Computed values

| compound | space group | case | functional | result |
|---|---|---|---|---|
| Ta2MoNi | P4/mmm | - | optB88-vdW | density of electronic states g(E) within roughly 0.2 eV on either side of the Fermi level 0.933 states/eV per atom; average Fermi velocity 3.318 10⁵ m/s |
| Sr2Sc | R-3m | - | DFT (PBEsol) | density of electronic states g(E) within roughly 0.2 eV on either side of the Fermi level 2.186 states/eV per atom; average Fermi velocity 1.366 10⁵ m/s; Hill-averaged shear modulus GH 7.58 GPa; VRH-averaged elastic modulus E 19.97 GPa; C11 27.12 GPa; C12 17.42 GPa |
| CoCuAl2 | P4/mmm | on the lattice of TiCuAl2 | LAK | density of electronic states g(E) within roughly 0.2 eV on either side of the Fermi level 0.348 states/eV per atom; average Fermi velocity 6.132 10⁵ m/s; spin polarisation near the Fermi level -21.38 %; maximum site-projected spin moment 1.635 Bohr magnetons |
| PtCuAl4 | R-3m | - | DFT-LDA | density of electronic states g(E) within roughly 0.2 eV on either side of the Fermi level 0.346 states/eV per atom |
| Nb4InSiC2 | P-6m2 | - | r2SCAN meta-GGA | density of electronic states g(E) within roughly 0.2 eV on either side of the Fermi level 0.416 states/eV per atom |
| Ag2Cu | P6_3/mmc | on the lattice of Pt2Cu | TPSS | density of electronic states g(E) within roughly 0.2 eV on either side of the Fermi level 0.262 states/eV per atom |
| SrAu2AgAl2 | P-3m1 | - | HSE06 hybrid DFT | density of electronic states g(E) within roughly 0.2 eV on either side of the Fermi level 0.270 states/eV per atom |
| moncheite (platinum ditelluride) | - | - | LDA (VWN) | density of electronic states g(E) within roughly 0.2 eV on either side of the Fermi level 0.421 states/eV per atom; average Fermi velocity 5.135 10⁵ m/s |
| In4Co | I4/m | on the lattice of Mg4Co | BEEF-vdW | density of electronic states g(E) within roughly 0.2 eV on either side of the Fermi level 0.702 states/eV per atom |
| NbCo2 | Immm | - | DFT (PBEsol) | density of electronic states g(E) within roughly 0.2 eV on either side of the Fermi level 1.346 states/eV per atom; average Fermi velocity 2.438 10⁵ m/s; spin polarisation near the Fermi level -40.48 %; maximum site-projected spin moment 0.871 Bohr magnetons |
| niobium monoselenide | P-6m2 | on the lattice of NbS | DFT (PBEsol) | density of electronic states g(E) within roughly 0.2 eV on either side of the Fermi level 0.532 states/eV per atom; average Fermi velocity 6.010 10⁵ m/s |
| YMgPd6 | P4/mmm | on the lattice of CaMgPd6 | r2SCAN meta-GGA | density of electronic states g(E) within roughly 0.2 eV on either side of the Fermi level 0.839 states/eV per atom |